With r²SCAN, we obtain for a single interstitial Au atom in a-WN (relaxed from the largest voids, mean over sites) (remark: this method missed its lab check; a learned potential made the glass; the glass settled further at some sites; some hops end in hardly any well; single hops understate the barrier to diffusion) a min E_m (single hop) of 1.70 eV and a saddle-point solution energy of the lowest-barrier hop vs. bulk Au of 2.91 eV.
Calculations on the gas-phase reaction W(tBu)Cl5 → WCl5 + tBu with a collision-limit estimate on CCSD(T)//PBE0-D3(BJ) (remark: not checked against measurements; spin-orbit coupling is treated only roughly) yield a log10 of an upper bound on the high-pressure rate constant in s⁻¹ at 200 °C of 12.6.
With HISS, we obtain for a substitutional Tc impurity at the Ga site in monoclinic Ga2O3 (on the Ga site with 6 O neighbours at a mean 2.00 Å, net spin 1 μB at charge +3 and 2 μB at charge +2, in a metastable form at charge +3) (remark: such values missed their lab check) a vertical photoluminescence energy for electron capture at charge +3 of 3.84 eV.
With r2SCAN+rVV10, we obtain for the reaction C5H7O2* + H* → Hacac at a full inhibitor layer of acetylacetone (enol) (bound by Hacac + OH* → C5H7O2* + H2O; 2.8 per nm²) on Cu2O(100) with 5.6 bridging OH per 100 Å² (model for the native oxide on copper) (1.43 nm² cell) (remark: the saddle may be that of another motion) a Bader partial charge on the reacting H atom in the transition-state structure of 0.61 e.
With rev-vdW-DF2//r2SCAN+rVV10, we obtain for the reaction O-H* + SiMe3(NMe2) → O-SiMe3* + HNMe2 (first ligand exchange) on hydroxylated monoclinic HfO2(001), with 7.6 bridging OH per nm² (1.06 nm² cell) (remark: not checked against measurements) an E_ads before reaction (negative = bound) of -0.86 eV, an energy change on going from the separated reactants to the separated products of -0.94 eV, a reaction energy to the adsorbed product state, referenced to the separated reactants, before desorption of -1.29 eV and an energy cost of desorbing the gaseous product from the surface of 0.34 eV.
With r2SCAN ΔSCF, we obtain for a substitutional C impurity at the O site in ordered Hf0.5Zr0.5O2 (Pc, monoclinic) (polar orthorhombic phase, Hf and Zr in alternate (001) planes, charge +2, on the O site with 2 Hf at 2.12 to 2.24 Å and 2 Zr at 2.15 to 2.26 Å, atom: C with 2 O at 1.48 to 1.50 Å, 1 Hf at 2.18 Å and 2 Zr at 2.22 to 2.81 Å, part of the defect) (remark: such values missed their lab check) a C 1s core-level shift with respect to C_O in the -2 charge state of 5.27 eV, an initial-state contribution to the C 1s core-level shift relative to substitutional C on the O site in charge state -2 of 4.71 eV and a core-hole screening contribution to the C 1s binding-energy shift with respect to substitutional C_O with charge -2 of 0.56 eV.
With HSE06 ΔSCF on r2SCAN geometries, we obtain for a missing Ga atom in GaInO4Zn (P2/m, monoclinic) (Ga and Zn ordered in rows, charge -3, atom: O with 1 Ga at 1.80 Å and 2 Zn at 1.89 to 1.99 Å, 2.2 Å from the defect) (remark: such values missed their lab check) an O 1s binding energy shift with respect to the corresponding site in the pristine bulk of -2.16 eV and an O 1s BE shift referenced to the mean over O sites in the pristine host of -1.89 eV.
With PBEsol (partly with r2SCAN force constants) + T-matrix and Boltzmann transport, we obtain for a substitutional Se impurity at the N site in GaN (charge +1, no free-carrier scattering, 1e20 defects/cm³) (remark: the same calculation in r2SCAN missed its lab check on dopants that give free carriers; the defect's scattering is probably a little low) a lattice thermal conductivity perpendicular to the c axis at room temperature of 115 W/m·K and a κ_L ∥ c at room temperature of 115 W/m·K.